Calculated properties

r2SCAN predicts that Y3AsS3 in No. 221 has an E_form of -2.1 eV/atom.
r2SCAN predicts that the hafnium germanide HfGe in No. 63 has a rigidity modulus of 67 GPa and a Young's modulus of 172 GPa.
HSE06 gives Be4Si3BC3N in P3m1 a calculated E_g^dir of 3.77 eV.
r2SCAN gives Ti36SnSi17N18 in No. 187 a rigidity modulus of 119 GPa and a Young's modulus of 295 GPa.
r2SCAN+D4 gives hafnium(IV) telluride in No. 186 an E_form of -1.0 eV/atom.
r2SCAN+rVV10 predicts that Cd4(BH4)Br7 in No. 156 has an E_form of -0.7 eV/atom.
a learned potential predicts that Cu7Zr16N16Se12 in No. 160 (pair: Cu Zr) has a minimum MLIP antisite pair formation energy (cells relaxed with the MLIP, not with DFT) of 4.39 eV and an energy above the parent crystal of the most favorable other chemical ordering, from a machine-learning interatomic potential in cells optimized by it and not by DFT (smallest cells, or any if clearly below the parent) of 82 meV atom⁻¹.
r2SCAN gives the yttrium tantalum aluminum carbide Y2TaAlC2 in No. 194 an E_form of -0.5 eV/atom.
r2SCAN+U predicts that a neutral missing molybdenum atom in scandium molybdenum oxide ScMoO3 in No. 161 (molybdenum-rich environment) has a formation energy E_f of 3.2 eV.
r2SCAN gives Ti4Al2Bi in P4/nmm an energy above the convex hull of competing phases of 22 meV atom⁻¹ and a DOS at E_F of 0.66 per eV per atom.
r2SCAN predicts that the zirconium thallium oxide Zr2TlO in No. 164 has a volume of 18 Å³ per atom.
r2SCAN+U gives Fe3(BO3)2 in No. 58 a largest atomic magnetic moment of 3.50 μB, a saturation magnetization of 0.00 T and an E(lowest non-FM order) − E(FM) of -12 meV per magnetic atom.
r2SCAN predicts that the thallium lanthanum molybdenum oxide TlLaMo2O8 in No. 82 has an energy above the convex hull of competing phases of 23 meV atom⁻¹.
r2SCAN predicts that intermetallic TaGa2Al in No. 139 has a ρ of 9.33 g cm⁻³, an energy above the convex hull of competing phases of 66 meV atom⁻¹, an energy of cohesion of 4.53 eV/atom and a DOS at E_F of 0.15 per eV per atom.
HSE06 with spin-orbit coupling predicts that Be4TeSe3 in P3m1 has a difference between the direct and fundamental band gaps (HSE06+SOC) of 0.58 eV and a decrease in the HSE06 bandgap on including SOC of 0.33 eV.
r2SCAN gives Sc2TaCO2 in No. 194 an E_form of -1.8 eV/atom.
HSE06 predicts that the cesium scandium oxide Cs6Sc8O15 in No. 12 has a calculated E_g of 4.2 eV.
r2SCAN predicts that the molybdenum rhenium silicide Mo3ReSi8 in No. 12 has a rigidity modulus of 182 GPa and a Young's modulus of 430 GPa.
HSE06 predicts that Gd2VO2Se2 in No. 166 has a calculated E_g of 2.4 eV.
the study of adsorption in HSE06 (starting from r2SCAN's structures) predicts that the bismuth iron oxide (101) surface in No. 54 (slab: large) has an OH adsorption energy (HSE06) of 1.41 eV.
r2SCAN gives the ordered Mn2Ge0.5Si0.5 (111) surface in No. 99 a surface energy per unit area of 1.4 J/m^2.
HSE06 gives the barium tantalum selenide BaTa2Se4 in No. 57 a calculated E_g of 0.9 eV.
r2SCAN gives intermetallic Mn3FeCo4Bi2 in No. 139 a rigidity modulus of 53 GPa and a Young's modulus of 133 GPa.
r2SCAN predicts that silver tantalate in No. 12 has a magnetization M of 0.0 μB/atom.